- WMo2ReS8 (space group P3m1, No. 156), under biaxial strain of +2% in the (0001) plane, other dimensions fixed: PBE+D3(BJ) (remark: doubtful) spin polarization near EF 19.95 %
- ordered FeGe0.25Si0.75 (space group R3, No. 146), under biaxial strain of +3% in the (0001) plane, other dimensions fixed: GGA-PBE spin polarization near EF -80.18 %, maximum site-projected spin moment 1.132 μ_B, E_strain 26.39 meV/atom, half-trace of the in-plane stress tensor (compression negative) 11.60 GPa